Simulation summary

Q: What does PW6B95-D3(BJ)//ωB97X-D3(BJ) give for the gas-phase conversion of GeH4 to GeH3OC(CH3)(O) via protonolysis by CH3C(O)OH with release of H2 (remark: the same calculation in ωB97M-V missed its lab check on activation energies)?
A: The activation enthalpy ΔH‡ at 298 K for the singlet pathway from isolated reactants is 145.3 kJ/mol.

Task: estimate the PBE0-D3(BJ)//ωB97X-D3(BJ) result for the gas-phase conversion of TiBr3Cl to TiBr2Cl2 via protonolysis by HCl with release of HBr (remark: the same calculation in ωB97M-V missed its lab check on activation energies).
Answer: activation enthalpy ΔH‡ at 298 K for the singlet pathway from isolated reactants 42.6 kJ/mol

Task: estimate the PBE0-D3(BJ)//ωB97X-D3(BJ) result for the gas-phase conversion of Al(C2H5)I2 to AlI3 via protonolysis by HI with release of C2H6 (remark: the same calculation in ωB97M-V missed its lab check on activation energies).
Answer: activation enthalpy ΔH‡ at 298 K for the singlet pathway from isolated reactants -1.5 kJ/mol

Task: estimate the PBE0-D3(BJ)//ωB97X-D3(BJ) result for the gas-phase oxidative addition Ir(CH2CHCH2)(CO)2 + CH3OH → IrH(CH2CHCH2)(CH3O)(CO)2 (remark: the same calculation in ωB97M-V missed its lab check on activation energies).
Answer: activation enthalpy ΔH‡ at 298 K for the singlet pathway from isolated reactants 130.6 kJ/mol

Task: estimate the PBE0-D3(BJ)//ωB97X-D3(BJ) (ωB97X-V for some structures) result for the bimolecular gas-phase insertion step SiF2 + RuOF4 → RuO(SiF3)F3 (remark: the same calculation in ωB97M-V missed its lab check on activation energies).
Answer: activation enthalpy ΔH‡ at 298 K for the singlet pathway from isolated reactants -8.1 kJ/mol

Task: estimate the PBE0-D3(BJ)//ωB97X-D3(BJ) result for the bimolecular gas-phase abstraction step F + Ta(CH3O)5 → Ta(CH3O)4(HCHO) + HF (remark: the same calculation in ωB97M-V missed its lab check on activation energies; the saddle lies below the separated products).
Answer: H(TS) − H(separated reactants) at 298 K on the doublet (S = 1/2) surface -196.4 kJ/mol

Q: What does PW6B95-D3(BJ)//ωB97X-D3(BJ) give for the gas-phase reaction Mo(MeCp)(CO)2(NO) + SiH(OSiH3)3 → MoH(CO)2(NO) + Si(OSiH3)3(cyclo[C(CH3)CHCHCHCH]) (second reactant: a molecular model of a hydride; surface modeled: silica) (remark: not checked against measurements; the saddle lies below the separated products)?
A: The activation enthalpy ΔH‡ at 298 K for the singlet pathway from isolated reactants is 210.9 kJ/mol.

Task: estimate the ωB97M-V//ωB97X-D3(BJ) result for the gas-phase abstraction Ni(Me-amd)2 + CH3 → Ni(CH3NC(CH2)NCH3)(Me-amd) + CH4 (Me-amd: N,N'-dimethylacetamidinate) (remark: this method missed its lab check on activation energies).
Answer: H(TS) − H(separated reactants) at 298 K on the doublet (S = 1/2) surface 40.8 kJ/mol

Q: What does r²SCAN-D4//ωB97X-D3(BJ) give for the gas-phase protolysis RuCl4 + N2H4 → Ru(NH2NH)Cl3 + HCl (remark: the same calculation in ωB97M-V missed its lab check on activation energies; the saddle lies below the separated products; a ground state's spin is unsure)?
A: The Δ‡H at 298 K (triplet PES, referenced to separated reactants) is -85.6 kJ/mol.

Task: estimate the PBE0-D3(BJ)//ωB97X-D3(BJ) result for the gas-phase oxidative addition Pt(CH3)2(cod) + HBr → PtH(CH3)2(cod)Br (cod: 1,5-cyclooctadiene) (remark: the same calculation in ωB97M-V missed its lab check on activation energies).
Answer: activation enthalpy ΔH‡ at 298 K for the singlet pathway from isolated reactants 59.3 kJ/mol

Task: estimate the r²SCAN-D4//ωB97X-D3(BJ) result for the bimolecular gas-phase abstraction step O + SiH3N(CH3)2 → SiH3N(CH2)(CH3) + OH (remark: the same calculation in ωB97M-V missed its lab check on activation energies).
Answer: Δ‡H at 298 K (triplet PES, referenced to separated reactants) -48.5 kJ/mol

Q: What does PW6B95-D3(BJ)//ωB97X-D3(BJ) give for the gas-phase silylation Ta(CH3O)5 + SiH4 → Ta(CH3O)4(SiH3) + CH3OH (remark: not checked against measurements)?
A: The activation enthalpy ΔH‡ at 298 K for the singlet pathway from isolated reactants is 124.2 kJ/mol.

Q: What does PBE0-D3(BJ)//ωB97X-D3(BJ) give for the gas-phase conversion of SiCl2I2 to SiClI3 via protonolysis by HI with release of HCl (remark: the same calculation in ωB97M-V missed its lab check on activation energies)?
A: The activation enthalpy ΔH‡ at 298 K for the singlet pathway from isolated reactants is 149.4 kJ/mol.

Q: What does PBE0-D3(BJ)//ωB97X-D3(BJ) give for the gas-phase protolysis Rh(MeCp)(chd) + PH3 → Rh(PH2)(chd) + MeCpH (MeCpH: 1-methylcyclopentadiene, chd: 1,3-cyclohexadiene) (remark: the same calculation in ωB97M-V missed its lab check on activation energies; the saddle lies below the separated products)?
A: The activation enthalpy ΔH‡ at 298 K for the singlet pathway from isolated reactants is 96.6 kJ/mol.

Task: estimate the CCSD(T)//ωB97X-D3(BJ) result for the gas-phase oxidative addition Rh(EtCp) + HF → RhH(EtCp)F (remark: the same calculation in ωB97M-V missed its lab check on activation energies; its basis overbinds saddles with such heavy atoms, so the barrier is probably too low).
Answer: activation enthalpy ΔH‡ at 298 K for the singlet pathway from isolated reactants -4.8 kJ/mol

Q: What does ωB97M-V//ωB97X-D3(BJ) give for the gas-phase silylation Mo(CH2CHCH2)Cp(CO)2 + Si2Cl6 → Mo(SiCl3)Cp(CO)2 + SiCl3CH2CHCH2 (remark: not checked against measurements)?
A: The activation enthalpy ΔH‡ at 298 K for the singlet pathway from isolated reactants is 158.3 kJ/mol.

Q: What does ωB97M-V//ωB97X-D3(BJ) give for the gas-phase reaction (EtCp)Rh(CO)₂ + PH3 → Rh(PH2)(CO)2 + EtCpH (EtCpH: 1-ethylcyclopentadiene) (remark: this method missed its lab check on activation energies; the saddle lies below the separated products)?
A: The activation enthalpy ΔH‡ at 298 K for the singlet pathway from isolated reactants is 98.9 kJ/mol.

Q: What does PBE0-D3(BJ)//ωB97X-D3(BJ) give for the gas-phase protolysis Rh(CH2CHCHCH2)Cp + CH3C(O)OH → Rh(CH2CHCHCH2)(CH3C(O)O) + CpH (remark: the same calculation in ωB97M-V missed its lab check on activation energies)?
A: The activation enthalpy ΔH‡ at 298 K for the singlet pathway from isolated reactants is 106.7 kJ/mol.

Q: What does r²SCAN-D4//ωB97X-D3(BJ) give for the gas-phase ligand-exchange reaction GeH4 + AlI3 → GeH3I + AlHI2 (remark: not checked against measurements)?
A: The activation enthalpy ΔH‡ at 298 K for the singlet pathway from isolated reactants is 78.5 kJ/mol.

Task: estimate the r²SCAN-D4//ωB97X-D3(BJ) result for the gas-phase ligand exchange MoO(CH3)Cl3 + Al(CH3)3 → MoO(CH3)2Cl2 + Al(CH3)2Cl (remark: not checked against measurements).
Answer: activation enthalpy ΔH‡ at 298 K for the singlet pathway from isolated reactants -23.8 kJ/mol

Task: estimate the CCSD(T)//ωB97X-D3(BJ) result for the gas-phase conversion of Pt(CH3)2(CO)2 to Pt(NH2NH)(CH3)(CO)2 via protonolysis by N2H4 with release of CH4 (remark: the same calculation in ωB97M-V missed its lab check on activation energies; its basis overbinds saddles with such heavy atoms, so the barrier is probably too low).
Answer: activation enthalpy ΔH‡ at 298 K for the singlet pathway from isolated reactants 172.7 kJ/mol

Task: estimate the ωB97M-V//ωB97X-D3(BJ) result for the gas-phase oxygen transfer TaHCp2 + N2O → TaH(O)Cp2 + N2 (remark: this method missed its lab check on activation energies; strong spin-orbit coupling is left out; a far lower saddle may exist).
Answer: Δ‡H at 298 K (triplet PES, referenced to separated reactants) 30.6 kJ/mol

Q: What does PW6B95-D3(BJ)//ωB97X-D3(BJ) give for the gas-phase abstraction Ru(CH2CHCH2)2(cod) + OH → Ru(cyclo[CH2CH2CHCHCH2CHCHCH])(CH2CHCH2)2 + H2O (cod: 1,5-cyclooctadiene) (remark: the same calculation in ωB97M-V missed its lab check on activation energies)?
A: The H(TS) − H(separated reactants) at 298 K on the doublet (S = 1/2) surface is -17.9 kJ/mol.

Task: estimate the PBE0-D3(BJ)//ωB97X-D3(BJ) result for the protonolysis reaction RhCl3 + HN(CH3)2 → Rh(N(CH3)2)Cl2 + HCl in the gas phase (remark: the same calculation in ωB97M-V missed its lab check on activation energies; a ground state's spin is unsure).
Answer: activation enthalpy ΔH‡ at 298 K for the singlet pathway from isolated reactants -48.3 kJ/mol